Compound & Symmetry & Method & Result \\
\hline
Rb3La2NdO6 & C2/m & r2SCAN shifted to the HSE06 gap & refractive index in the long-wavelength limit 1.85; electronic dielectric constant 3.43; refractive index at a wavelength of 589 nm 1.89; long-wavelength Δn 0.082; birefringence at 589 nm 0.089; Abbe number 36 \\
ordered Na2.5Li0.5MnCO7P & Pm & r2SCAN+U shifted to the HSE06 gap & refractive index in the long-wavelength limit 1.58; electronic dielectric constant 2.49; refractive index at a wavelength of 589 nm 1.59; long-wavelength Δn 0.072; birefringence at 589 nm 0.075; Abbe number 63 \\
Rb2HfCl4F2 & C2/m & r2SCAN+rVV10 shifted to the HSE06 gap & refractive index in the long-wavelength limit 1.68; electronic dielectric constant 2.82; refractive index at a wavelength of 589 nm 1.70; long-wavelength Δn 0.091; birefringence at 589 nm 0.102; Abbe number 44 \\
Sr2CoPN & P2_1/m & r2SCAN shifted to the HSE06 gap & refractive index in the long-wavelength limit 2.84; electronic dielectric constant 8.07; refractive index at a wavelength of 589 nm 3.94; long-wavelength Δn 0.952; birefringence at 589 nm 2.588; direct absorption onset at α = 1 μm⁻¹ 2.07 eV \\